First-principles data

[DFT-r2SCAN] VRhGe (P4/nmm): V/N = 14 Å^3/atom
[DFT-r2SCAN] SmScGe (I4/mmm): V/N = 24 Å^3/atom
[DFT-r2SCAN] Co2In9 (P2_1/c): V/N = 21 Å^3/atom
[r2SCAN+rVV10] KMnVTe3 (P2_1/m): V/N = 30 Å^3/atom